Computed values

Crystal & Symmetry & Case & Theory & Remark & Result \\
\hline
amorphous phase of InGaZnO$_{4}$ (270 K/ps quench) & - & Ga atom (bonded to 4 O at 1.78 to 1.87 Å), undefected host, quenched structure no. 7 & HSE06 on r2SCAN geometries & such values missed their lab check; a learned potential made the glass & quadrupole coupling C_Q of ⁷¹Ga 17.7 MHz \\
reaction AlCpI* → Al(Cp)* + I* on Al/Ir-terminated IrAl(110) & - & - & harmonic transition-state theory on rev-vdW-DF2 & this method missed its lab check on barriers; the saddle has no imaginary mode on a rigid slab; close to its periodic image, so may depend on the cell's size & log10 of the forward rate constant in s⁻¹ (200 °C) 5.7; log10 of the forward rate constant in s⁻¹ (300 °C) 6.8; log10 of the forward rate constant in s⁻¹ (400 °C) 7.6; log10 of the backward rate constant in s⁻¹ (300 °C, per site at unit coverages) 4.9 \\
iron cluster (n = 5) on a bare TiN(111) substrate with an titanium-terminated surface & - & lowest-energy geometry found, no chemical reaction with the support & r2SCAN+rVV10 & this method missed its lab check; the slab's magnetism may be an artefact; its magnetic state differs between methods & binding energy per atom against isolated adatoms (positive if bound) 0.39 eV; energy to detach one atom as an isolated adatom 0.56 eV; energy per atom relative to the bulk metal 0.55 eV; binding energy per atom against free atoms (positive if bound) 4.33 eV; energy to split into adsorbed clusters of 3 and 2 atoms 0.74 eV \\
F in-diffusion at Si-terminated CoSi$_{2}$(111) & - & 4.0 F/nm² adlayer (2/cell), weakest-bound atom, subsurface ≤ 2.58 Å deep → 2.58–5.16 Å deep, most stable site of each range, rest on the surface & BEEF-vdW + harmonic transition-state theory on rescaled rev-vdW-DF2 geometries and vibrations & not checked against measurements; the thin clean slab is slightly more stable with its upper planes slid; metastable, as a structure with a displaced host atom lies lower; a whole plane shifted sideways, so it may depend on the slab's size; a lower minimum on the outer side makes the barrier from there higher; the saddle leads to a state with a displaced host atom & log10 of the rate constant in s⁻¹ (200 °C) 6.4; log10 of the rate constant in s⁻¹ (300 °C) 7.5; log10 of the rate constant in s⁻¹ (400 °C) 8.3 \\
gaseous SeBr2 & - & name: selenium dibromide & B2GP-PLYP-D3(BJ)//ωB97X-D3(BJ) & not checked against measurements & vertical ionization energy 8.94 eV; adiabatic ionization energy 8.89 eV; vertical electron affinity 1.09 eV; adiabatic electron affinity 2.50 eV; anion vertical detachment energy 3.61 eV \\
H_i defect in amorphous In-Ga-Zn oxide, cation ratio In:Ga:Zn = 4:1:1 & - & simulation cell of 174 atoms, sample ID 4 & r2SCAN + transition-state theory & a learned potential made the glass; the activation energy is too high, to judge by measurements & log10 of the defect's diffusivity in cm²/s (charge +1, at 100 °C) -19.5; log10 of the defect's diffusivity in cm²/s (charge +1, at 200 °C) -15.5; log10 of the defect's diffusivity in cm²/s (charge +1, at 300 °C) -12.9; log10 of the defect's diffusivity in cm²/s (charge +1, at 400 °C) -11.1 \\
amorphous Si$_{3}$N$_{4}$ with surface densities of 4.3 NH$_{2}$ and 4.3 NH per nm² & - & reaction Ru(PhEt)(Et-chd) → Ru(PhEt)* + Et-chd (Ru(PhEt)(Et-chd) = (1-ethyl-1,4-cyclohexadiene)(ethylbenzene)ruthenium), lateral cell area 1.16 nm², under 10 Pa of gas & transition-state theory on optB88-vdW//r2SCAN+rVV10 & r2SCAN+rVV10 missed its lab check on sticking probabilities; a lower path may exist; an approximate top, which may be no true saddle; its edge-sharing tetrahedra may be unusually reactive; one patch of a glass that a learned potential made; the slab has a lower form & log10 of the reverse rate constant in s⁻¹ (250 °C) 11.5; log10 of the reaction probability per collision (250 °C) -14.5 \\
arsenic triselenide & C2/m & Ge incorporated on the Se sublattice (Ge$_{Se}$), 4i site, CN = 3 (As), mean d = 2.64 Å & HSE06 & a lower state may be missing; this method missed its lab check & transition level above valence band (0/-2) 0.60 eV; transition level below conduction band (0/-2) 0.42 eV \\